First-principles data

Crystal & Symmetry & Case & Theory & Remark & Result \\
\hline
CaCu$_{2}$As$_{2}$ (calcium copper arsenide) & P$\bar{3}$m1, #164 & (11$\bar{2}$0) surface, film 8.0 angstroms in thickness & r2SCAN meta-GGA & - & mean nearest-neighbour distance 2.475 Å; height difference between the highest and lowest nuclei in the film 6.098 Å; smallest interatomic separation 2.322 Å \\
Zr$_{6}$Pb$_{2}$O (zirconium lead oxide) & P4/mnc, #128 & neutral Zr-site vacancy (site 1 of 2), supercell size: 36 atoms, reference: pure elements & DFT (PBEsol) & - & E$_{f}$ 1.5 eV \\
intermetallic Pt$_{2}$PdAl & P4/mbm, #127 & - & DFT (PBEsol) & - & average DOS within approximately ±0.4 eV of the Fermi level 0.624 states/eV per atom \\
intermetallic AgIn$_{5}$(010) & Cmmm, #65 & film 6.5 angstroms in thickness & DFT (PBEsol) & doubtful & WF 4.3 eV \\
Cd$_{3}$HgSeTe$_{3}$(010) & Cm, #8 & film 6.8 angstroms in thickness & HISS & - & computed band gap E$_{g}$ 2.2 eV \\
Gd$_{2}$Ir$_{2}$O$_{7}$ (gadolinium iridium oxide) & Fd$\bar{3}$m, #227 & - & HSE06 hybrid DFT & - & average DOS within approximately ±0.4 eV of the Fermi level 0.132 states/eV per atom; spin polarization around the Fermi energy -97.88 %; maximum local spin moment 6.917 μB \\
CaLa$_{2}$Se$_{4}$ (calcium lanthanum selenide) & P2/m, #10 & neutral Se-site vacancy (5-fold site), supercell size: 28 atoms, reference: pure elements & DFT (PBEsol) & - & E$_{f}$ 4.4 eV \\
intermetallic Cr$_{5}$Fe$_{3}$(010) & Cmmm, #65 & film 3.9 angstroms in thickness & r2SCAN meta-GGA & doubtful: the cells may be in different spin or electronic states, so their differences needn't come from the stated change & WF 4.8 eV \\
RbCl$_{2}$F(110) & P4/mmm, #123 & film 14.0 angstroms in thickness & HSE06 hybrid DFT & - & E$_{surf}$ 0.1 J/m² \\
intermetallic Pt$_{2}$NiCu$_{3}$(110) & C2/m, #12 & film 10.1 angstroms in thickness & DFT-LDA & - & average DOS within approximately ±0.2 eV of the Fermi level 0.859 states/eV per atom \\
TiPdSi (titanium palladium silicide) & P$\bar{6}$2m, #189 & (10$\bar{1}$0) surface, film 9.2 angstroms in thickness & r2SCAN+SOC & - & average DOS within approximately ±0.2 eV of the Fermi level 0.806 states/eV per atom \\
intermetallic HfZrIr$_{3}$W & R3m, #160 & - & optB88-vdW & - & average DOS within approximately ±0.4 eV of the Fermi level 0.789 states/eV per atom \\